First-principles data

[r²SCAN] GeS4Sc6Si (Pmmm, no. 47), SL with (m, n) = (1, 1): density ρ = 3.676 g/cm3, mean nearest-neighbor separation = 2.651 Å, lattice constant a = 3.751 Å, unit-cell edge length b = 5.309 Å, lattice constant c = 11.31 Å, mean separation ⟨d⟩ between germanium and its 6 closest neighbors = 2.658 Å
[r²SCAN] C2TaZr (R-3m, no. 166), SL with (m, n) = (2, 2): density ρ = 10.24 g/cm3, mean nearest-neighbor separation = 2.272 Å, lattice constant a = 3.237 Å, lattice constant c = 31.78 Å, mean separation ⟨d⟩ between tantalum and its 6 closest neighbors = 2.251 Å, mean separation ⟨d⟩ between zirconium and its 6 closest neighbors = 2.331 Å
[HSE] Hg2MgSe4Te2Zn3 (Cm, no. 8): density ρ = 5.972 g/cm3, mean nearest-neighbor separation = 2.543 Å, lattice constant a = 22.19 Å, unit-cell edge length b = 4.270 Å, lattice constant c = 7.001 Å, β angle of the conventional unit cell = 90.24 deg
[r²SCAN] Ge2LuMn2Ru2ScSi2 (P2, no. 3), SL with (m, n) = (2, 2): density ρ = 7.558 g/cm3, mean nearest-neighbor separation = 2.520 Å, lattice constant a = 5.556 Å, unit-cell edge length b = 11.14 Å, lattice constant c = 5.900 Å, β angle of the conventional unit cell = 118.1 deg